Calculated properties

Formula & Case & Functional & Remark & Result \\
\hline
interstitial H in amorphous In-Sn oxide (In:Sn = 9:1) & mean over samples & DD-PBE0 + transition-state theory with r²SCAN prefactors & a learned potential made the glass; the activation energy is too high, to judge by measurements on In-Ga-Zn oxides & Ea(D) of the defect (q = +1, 100–400 °C) 1.16 eV \\
interstitial H in amorphous In-Si-O with an In/Si atomic ratio of 5/1 & structure 4, 155 atoms per cell & HSE06 (relaxed in HSE06) + transition-state theory with r²SCAN prefactors & a learned potential made the glass; the activation energy is too high, to judge by measurements on In-Ga-Zn oxides & Ea(D) of the defect (q = +1, 100–400 °C) 1.36 eV; log10 of the frequency factor D0 for diffusion in cm²/s, charge +1, 100–400 °C -1.1 \\
V_O in a-In-Ga-O (In:Ga = 1:2) & structure 4, 180 atoms per cell & HISS + transition-state theory with r²SCAN prefactors & a learned potential made the glass; not checked against measurements; corrected for the glass's own relaxation & Ea(D) of the defect (q = +2, 100–400 °C) 1.69 eV; log10 of the frequency factor D0 for diffusion in cm²/s, charge +2, 100–400 °C -1.3 \\
interstitial hydrogen in amorphous indium aluminum zinc oxide (In:Al:Zn = 3:1:2) & sample average & DD-PBE0 + transition-state theory with r²SCAN prefactors & a learned potential made the glass; the activation energy is too high, to judge by measurements on In-Ga-Zn oxides & Ea(D) of the defect (q = +1, 100–400 °C) 1.27 eV \\
interstitial H in amorphous In2O3 (in cells of 150 atoms) & structure 4, 150 atoms per cell & r²SCAN + transition-state theory & a learned potential made the glass; the activation energy is too high, to judge by measurements on In-Ga-Zn oxides & Ea(D) of the defect (q = +1, 100–400 °C) 1.16 eV; log10 of the frequency factor D0 for diffusion in cm²/s, charge +1, 100–400 °C -1.7 \\
interstitial H in amorphous In-Ge-O with an In/Ge atomic ratio of 5/1 & structure 3, 155 atoms per cell & HISS + transition-state theory with r²SCAN prefactors & a learned potential made the glass; the activation energy is too high, to judge by measurements on In-Ga-Zn oxides & Ea(D) of the defect (q = +1, 100–400 °C) 1.26 eV; log10 of the frequency factor D0 for diffusion in cm²/s, charge +1, 100–400 °C -1.3 \\
interstitial H in amorphous In-Si-O with an In/Si atomic ratio of 14/1 & sample average & HISS + transition-state theory with r²SCAN prefactors & a learned potential made the glass; the activation energy is too high, to judge by measurements on In-Ga-Zn oxides & Ea(D) of the defect (q = +1, 100–400 °C) 1.31 eV \\